Calculated properties

## quartz (silicon(IV) oxide) [#154], Au(Si), most stable configuration of each charge state
HSE06 results
remark: depends on the cell's size; not checked against measurements
defect relaxation volume for q = 0: 28.5 Å^3

## the reaction Hf(NH3)F4* → Hf(NH3)F3* + F* on Hf/N-terminated HfN(100)
rev-vdW-DF2 results
remark: this method puts whole depositions too far uphill
reaction energy for separately adsorbed reactants and products: 0.64 eV

## vapor-phase ligand metathesis of PtF6 with SiH2Cl2 giving PtHF5 and SiHCl2F
ωB97M-V//ωB97X-D3(BJ) results
remark: not checked against measurements; a species has a lower, rearranged form; strong spin-orbit coupling is left out
enthalpy of reaction at 298 K: -255.4 kJ mol⁻¹
reaction Gibbs energy ΔrG at 100 °C and 1 bar: -272.0 kJ mol⁻¹
reaction Gibbs energy ΔrG at 200 °C and 1 bar: -276.4 kJ mol⁻¹
reaction Gibbs energy ΔrG at 300 °C and 1 bar: -280.7 kJ mol⁻¹
reaction Gibbs energy ΔrG at 400 °C and 1 bar: -285.1 kJ mol⁻¹

## hydroxylated α-Al2O3(0001) (15.3 bridging OH/nm²), band of the bend of OH bonded to two Al and Ru (the higher in wavenumber of 2 such; one mode per cell) at the reacting site after the step Ru(dmbd)(CO)3 → Ru(dmbd)(CO)2* + CO (dmbd = 2,3-dimethylbutadiene), in-plane cell area of 1.4 nm²
r2SCAN+rVV10 results
remark: such values missed their lab check in r2SCAN+rVV10; the product may have lower forms
harmonic frequency ω: 1137 1/cm
harmonic freq. (deuterated, H → D): 828 1/cm

## reaction Ni(CO)4* → Ni(CO)3* + CO* on Ni-terminated δ-Ni2Si(100) (axes b < a < c) precovered with 7.6 H per nm², in-plane cell area 1.05 nm²
harmonic transition-state theory on RPBE//rev-vdW-DF2 results
remark: the barrier may be too high, as the path starts above the reactants' lowest state; the layer rearranges into a higher form than its reference, and a lower one may exist; may be too fast, as any rise to the separated fragments isn't counted
log10 γ (reaction probability per gas-phase collision with the surface, no blocking by the layer, 300 °C): -4.3

## substitutional Sc on the Al site with a paired N vacancy at the 180° domain boundary on the (21-30) plane in wurtzite AlN, IDB*, kink density 1 per 2.5 cells, wall displacement via kink migration, defect charge state q = +1, located at (0.333, 0.667, 0) and (-0.333, 0.333, 0) in the non-polar reference (parent) cell, wall coverage one per 123 Å²
r2SCAN on r2SCAN+rVV10 geometries results
remark: not checked against measurements
ΔE‡ for motion of the undefected domain wall, same area of wall: 1.519 eV

## germanium, V(Ge)-F(i) complex, at the measured lattice, charge +1, Cs symmetry, local vibrational mode: the only one, mainly a stretch of Ge-F
r2SCAN results
remark: a nearby empty level may soften the modes too much; the cell may be too small; may depend on the cell's size and k-points
harmonic frequency ω: 488 1/cm

## copper [#225], atomic Si_ads on the (111) face, unreconstructed vicinal (332), close-packed B-type steps (triangular microfacet), terrace width 11.7 Å, one Si per 7.6 Å of step length, Si at a step site bound to 1 step-foot, 2 step-edge and 2 terrace Cu
r2SCAN+rVV10 on rescaled PBEsol geometries results
remark: not checked against measurements
E − E(most stable terrace site): -0.90 eV

## Rh(111) surface carrying 5.4 adsorbed iodine atoms per nm², with no termination before adsorption, surface area of 0.75 nm² per cell
rev-vdW-DF2//r2SCAN+rVV10 results
remark: r2SCAN+rVV10 missed its lab check on level shifts; r2SCAN+rVV10's magnetism here may be an artefact
work function Φ: 4.37 eV
change in work function from the unmodified surface: -1.07 eV

## unmodified AlN (10-10) surface, ordered monolayer of the phosphonic acid C11H23O3P (R-PO(OH)2 → RPO3H* + H*, R = undec-10-enyl, H* on a surface anion), 1-molecule cell, 3.24 molecules/nm²
rev-vdW-DF2 results
remark: this kind of calculation missed its lab check; protons moved, so the layer isn't quite the equation's product
monolayer thickness (top atom of the uncoated surface to top atom of the molecules, excluding H): 11.0 angstrom

## Nd-doped tetragonal (P42/nmc) HfO2 with Nd on 6.25% of cation sites and compensating vacancies on 1.56% of O sites, film constrained in plane to the (111) net of the polar phase, biaxially strained by 0%, own lowest-energy orientation, alloy modeled by one Hf30Nd2O63 SQS
PBEsol results
remark: the same calculation in r2SCAN+rVV10 missed its lab check; the tetragonal cell is distorted, and is tetragonal only on average
energy relative to the polar orthorhombic Pca2_1 film: 26.7 meV per formula unit

## reaction SiH2I2* → SiH2I* + I* on Ru/Si-terminated CsCl-type RuSi(110) with 6.2 CO per nm² preadsorbed, in-plane cell area 0.97 nm²
RPBE//rev-vdW-DF2 results
remark: it may split as it lands; the saddle has no imaginary mode on a rigid slab; the reactant is unbound in this method, so this means little
activation energy (Ea) relative to the adsorbed reactant state: 1.31 eV

## wurtzite AlN co-doped with Zn (8.33% of cation sites) and Ti (8.33% of cation sites), (0001) film with εxx = εyy = -1% in the film plane, one Al40Zn4Ti4N48 SQS supercell, all dipoles reversed together via the layered hexagonal structure
r2SCAN results
remark: the same calculation in r2SCAN+rVV10 missed its lab check; real films switch at far lower fields
forward intrinsic coercive field (maximum-slope estimate from the switching path): 35.9 MV/cm
intrinsic coercive field from max. dE/dP along the path, backward switching: 35.1 MV/cm

## ABC-type Ti(N(CH3)2)4/Si2Cl6/H2 thermal ALD process for TiSi on Si-terminated TiSi(210) (axes b < c < a), doses: 10 Pa for 2 s then 100 Pa for 10 s then 100 Pa for 10 s, with 5 s purges
a mean-field microkinetic model on rev-vdW-DF2 (worse than guessing on published processes) results
remark: this model missed its lab check; growth from the precursor alone may be false; the model has no sink for the precursor's carbon, so any that stays limits growth; no sign that the precursor is stable; whether it grows is reversed if a metal atom can join or leave the film with one halogen; saturation is unsure, as dense layers rebuild the surface; rests on which adsorbates are assumed to crowd each other; the precursor may go on decomposing, so the real window may end far lower; the film may be impure; a dose's limit may be the assumed depth at some temperatures; near this end, the deposit may be partly another silicide or the metal
ALD window upper limit (scan range 50–400 °C): 400 °C

## In atom at the Σ3 twist boundary on the (110) plane of bcc Mo, on the Mo site under the strongest compression, 1 solute/0.84 nm²
r2SCAN results
remark: this method missed its lab check
E_seg vs. substitutional solute in bulk Mo (E_seg < 0: segregation favored): 0.15 eV

## β-Si3N4(0001) with 6.0 OH and 6.0 NH per nm², band of the symmetric C-H stretch of CH3 bonded to N (6 modes per cell) at the reacting site after the step O-H* + Hf(NMe2)4 → O-Hf(NMe2)3* + HNMe2, 1.5 nm² cell
PBEsol results
remark: the product may have lower forms
mean bond length ⟨r⟩ of the stretching bonds: 1.111 angstrom

## clean Ir(111) single-crystal surface, ordered monolayer of the phosphonic acid C10H6F17O3P (R-PO(OH)2 → RPO3H* + ½ H2, R = 1H,1H,2H,2H-perfluorodecyl), 2-molecule cell, 3.14 molecules/nm²
rev-vdW-DF2 results
remark: not checked against measurements
work function of the bare surface: 5.79 eV

## substrate-free Hf0.5Zr0.5O2 film 7 cation layers thick, cut parallel to the (110) plane of the tetragonal P42/nmc crystal, indexing cell: 3.6 × 3.6 × 5.2 Å, cation order: alternating Hf/Zr planes, adsorbates: none
r2SCAN+rVV10 results
remark: this method missed its lab check; the film left that phase as it relaxed, and what it became depends on the search
percent change in the distance between cation planes 1 and 2 with respect to the bulk (counting from the side with the higher vacuum level): 5.4 %
percent change in the distance between cation planes 3 and 4 with respect to the bulk (counting from the side with the higher vacuum level): 4.6 %

## a free-standing (101) film of 6 cation layers cut from tetragonal (P42/nmc) ZrO2, indexed on a 3.6 × 3.6 × 5.2 Å cell, with 2 H2O taken up on each face, doped with 1 Sr for Zr and 1 O vacancy per 45 Å² cell, dopants in the middle layers
r2SCAN on r2SCAN+rVV10 geometries results
remark: not checked against measurements; includes a rearrangement of a face; sensitive to the arrangement of H
magnitude of the doping-induced change in the vacuum-level step: 0.13 eV

## Br-doped wurtzite CdSe (P6₃mc) with 6.25% of the Se sites replaced by Br (1.1×10²¹ cm⁻³), neutral dopant repeated periodically, cell clamped at the dopant-free r2SCAN+rVV10 lattice, SO coupling ignored
TASK on r2SCAN geometries results
remark: not checked against measurements
change in VBM energy due to doping, with the host atom cores as reference: -0.047 eV
spectral weight retained by the valence band edge: 87 %
Br contribution to the valence band maximum: 0.3 %
conduction-band shift ΔEc relative to the undoped crystal, aligned at the host cores: -0.153 eV
spectral weight retained by the conduction band edge: 99 %
Br-projected weight of the conduction-band edge: 1.6 %

## the gas-phase reaction [GaMe2(OAc)]2 → 2 GaMe2(OAc)
ωB97M-V//PBE0-D3(BJ) results
remark: not checked against measurements
Gibbs energy change on reaction at 298 K and 1 bar: 26 kJ mol⁻¹
Gibbs energy change on reaction at 500 K and 1 bar: -12 kJ mol⁻¹
Gibbs energy change on reaction at 700 K and 1 bar: -50 kJ mol⁻¹

## platinum dialuminide [#225], Rh(Pt), chemical potentials bounded by the elemental phases or spontaneous vacancy formation, competing compounds not considered
RPBE on r2SCAN geometries results
remark: not checked against measurements
solution energy of Rh under Pt-rich conditions, relative to bulk Rh: 0.69 eV
solution energy of Rh under Al-rich conditions, relative to bulk Rh: -1.94 eV

## outward hopping of atomic nitrogen at Si-terminated tetragonal WSi2(112), N coverage 9.7 nm⁻² (8 per cell), least strongly bound atom, lowest-energy site at depth 2.15–4.3 Å → lowest-energy subsurface site at depth ≤ 2.15 Å, others stay on the surface
RPBE on rescaled rev-vdW-DF2 geometries results
remark: not checked against measurements; the layer reconstructs the surface, and other reconstructions may be lower
overall energy barrier without zero-point correction: 0.76 eV

## gas-phase reaction MoH2Cp2 + Si(NH2)4 → MoH(NHSi(NH2)3)Cp2 + H2, second reactant: a molecular model of an amino group; surface modeled: silicon nitride
ωB97M-V//ωB97X-D3(BJ) results
κ_Eck at 100 °C for the highest-lying TS: 1.2
κ_Eck at 200 °C for the highest-lying TS: 1.1
κ_Eck at 300 °C for the highest-lying TS: 1.1
κ_Eck at 400 °C for the highest-lying TS: 1.1

## monoclinic gallium sesquioxide, Fe(Ga)-H(i) complex, charge 0, spin 2, on the Ga site with 6 O at a mean 2.00 Å, about C1 symmetry, nucleus: O with 3 Ga at 1.84 to 2.03 Å and 1 Fe at 2.17 Å, 2.17 Å from the atom with the most spin
DD-PBE0 on HSE06 geometries results
remark: the sign means little, as η is near 1
quadrupolar coupling constant χ of oxygen-17: 3.25 MHz

## wurtzite beryllium monoxide [#186], Er(Be)
HSE06 results
shortest Er–O bond length, q = +1: 2.03 angstrom
magnitude of the Er displacement from its lattice site for defect charge +1: 0.05 angstrom
shortest Er–O bond length, q = 0: 2.05 angstrom
magnitude of the Er displacement from its lattice site for defect charge 0: 0.16 angstrom
shortest Er–O bond length, q = -1: 2.04 angstrom
magnitude of the Er displacement from its lattice site for defect charge -1: 0.30 angstrom

## decomposition of Co(CH2CHCH2)(CO)3* to Co(CO)3* + CH2CHCH2* on Si-terminated CoSi2(111) with an overlayer of 16.1 Si atoms nm⁻², in-plane cell area 1.49 nm²
r2SCAN+rVV10//rev-vdW-DF2 results
remark: the same calculation in rev-vdW-DF2 missed its lab check on clean surfaces' barriers; it binds differently on the clean surface; the clean surface's value is doubtful
transition-state destabilisation relative to the clean surface, both energies referenced to the gas (positive = less stable): -0.13 eV

## amorphous oxide with a metal composition of In:Ga:Zn = 1:2:1, O atom (bonded to 2 In and 2 Ga at 2.00 to 2.30 Å), defect-free quenched configuration #8
LAK on r2SCAN geometries results
remark: such values missed their lab check; a learned potential made the glass
¹⁷O quadrupolar coupling constant C_Q: 2.54 MHz

## V_As centre in the near-interface region of Al2O3 on cation-terminated In0.5Ga0.5As(001), IF 1, upper cation-terminated (001) In0.5Ga0.5As face against Al2O3, depth 4.9 Å in In0.5Ga0.5As, NN: 2 Ga, 2 In
HSE06 results
remark: one site in one model
net spin magnetic moment in charge state +2: 1 μB
shortest In-In distance across the vacancy in charge state +2: 3.97 angstrom
Hirshfeld spin population of the most spin-polarized atom, In, charge state +2: 0.33 μB

## amorphous In-Zn oxide (In:Zn = 1:3), H atom (neighbours Zn at 1.67 Å (which has 3 O), In at 2.02 Å (4 O); nearest O at 2.77 and 2.84 Å) at an O vacancy holding one H (charge +1; as H on metal; the missing O was bonded to 1 In and 3 Zn; nearest metals Zn at 1.8 Å, In at 2.1 Å, Zn at 2.5 Å, Zn at 2.6 Å and Zn at 2.9 Å)
HSE06 on r2SCAN geometries results
remark: such values missed their lab check, which had only other elements; a learned potential made the glass
C_Q(²H): 0.057 MHz
quadrupolar asymmetry parameter ηQ: 0.25

## Pt impurity at the Σ7 (21-30)[0001] symmetric tilt grain boundary in hexagonal close-packed Ru, Ru substitutional site, 0.6 Å off the boundary plane, 1 solute/0.61 nm²
r2SCAN results
remark: this method missed its lab check
E_seg vs. substitutional solute in bulk Ru (E_seg < 0: segregation favored): -0.18 eV

## gaseous AlF3(thf), name: trifluoro(tetrahydrofuran)aluminium
binary-encounter-Bethe (BEB) theory on Hartree-Fock orbitals with an ωB97M-V threshold results
remark: this method missed its lab check
peak total electron-impact ionisation cross-section: 14.8 Å²